{"compound": "2H-WS2 (P63/mmc) with F on 2.08% of the S sites (7.7×10²⁰ cm⁻³)", "system": "bulk layered crystal, periodic array of neutral dopants, at the undoped r2SCAN+rVV10 lattice, site symmetry m, no spin-orbit coupling", "method": "r2SCAN on r2SCAN+rVV10 geometries", "remark": "not checked against measurements; another form is close in energy, and other methods may prefer it; one dopant per cell can't show mixed charge states", "free carriers per dopant in the host bands": 0.00}
{"compound": "Ni", "space_group": "Fm-3m", "system": "stretched along [100], otherwise unconstrained", "method": "r²SCAN", "remark": "not checked against measurements; in PBEsol an instability sets in before the peak", "engineering strain at the peak of the tensile stress–strain curve [%]": 32.5}